Simulation summary

Compound  Space group  Case  Theory  Mean density of states in a window of roughly ±0.2 eV centred on EF [states/eV per atom]  ΔE vs. the undeformed cell [meV per atom]  Uniaxial tensile stress (negative in compression) [GPa]
Nb2Co3Al3  P4mm  under uniaxial strain of +0.75% in the [110] direction  PBEsol  0.707  0.545  2.004